{"formula": "strontium thioindate", "sg": "Fddd", "xc": "DFT (r2SCAN)", "net moment [μB/atom]": 0.0}
{"formula": "κ-Hf9Mo4Ge", "xc": "DFT (r2SCAN)", "net moment [μB/atom]": 0.0}
{"formula": "bismuth orthoniobate", "sg": "Cc", "xc": "r²SCAN+U", "net moment [μB/atom]": 0.0}
{"formula": "AlGe2", "sg": "P42/ncm", "xc": "DFT (r2SCAN)", "net moment [μB/atom]": 0.0}
{"formula": "Co3 O6 Sr1", "sg": "C2/m", "xc": "DFT (r2SCAN)", "remark": "the magnetic order is undecided", "net moment [μB/atom]": 0.0}
{"formula": "Bi2 F7 Rb1", "sg": "P-1", "xc": "DFT-PBE", "net moment [μB/atom]": 0.0}
{"formula": "Gd2Pt2Pb", "sg": "P4/mbm", "xc": "DFT (r2SCAN)", "net moment [μB/atom]": 0.0}
{"formula": "O4 Tc1 Zn2", "sg": "Imma", "xc": "r²SCANh", "net moment [μB/atom]": 0.0}
{"formula": "As2 Co4 O11", "sg": "P-1", "xc": "r²SCAN+U", "net moment [μB/atom]": 0.0}
{"formula": "Li1 Mn1 O5 P1", "sg": "C2", "xc": "r²SCAN+U", "net moment [μB/atom]": 0.0}
{"formula": "Fe2 Na1 Rb2 S4", "sg": "C2/m", "xc": "DFT (r2SCAN)", "net moment [μB/atom]": 0.0}
{"formula": "Ga1 Na2 O4 Tl3", "sg": "P1", "xc": "DFT (r2SCAN)", "net moment [μB/atom]": 0.0}